First-principles data

## InGaZnO4 (amorphous), Zn atom (neighbours O at 1.95, 1.98 and 2.02 Å; nearest metal Ga at 2.79 Å; 3.61 Å from the defect) at an O vacancy (charge +1; the missing O was bonded to 2 Ga and 1 Zn; nearest metals Ga at 2.3 Å, Zn at 2.7 Å, Ga at 3.2 Å, Ga at 3.3 Å and Zn at 3.5 Å)
HSE06 on r2SCAN geometries results
remark: a learned potential made the glass; this form is never the stable one in HSE06
net s spin on the atom (in its PAW sphere): 0.048 electrons
net p spin on the atom (in its PAW sphere): 0.050 electrons
net d spin on the atom (in its PAW sphere): 0.008 electrons